DFT results

| crystal | space group | theory | remark | average electron effective mass [m0] |
|---|---|---|---|---|
| AgLaMgP2 | P3m1, No. 156 | GGA-PBEsol | - | 0.48 |
| La4N2Te3 | C2/c, No. 15 | GGA-PBEsol | doubtful | 0.83 |
| Ni4Lu3YSb4 | P-43m, No. 215 | r2SCAN+rVV10 | - | 0.70 |
| Ba2AsPS6 | R3, No. 146 | HSE06+D3(BJ) | - | 0.31 |
| V2SrBaO7 | C2, No. 5 | vdW-DF2 | doubtful | 3.32 |
| ordered Hg0.6Zn0.4S0.2Te0.8 | Cm, No. 8 | r²SCAN | doubtful: the gap is so narrow that the bands may be inverted | 0.03 |
| HgCd3STe3 | P3m1 | HSE12 | - | 0.10 |
| Al7P2As3Sb2 | R3m, No. 160 | TASK | - | 0.34 |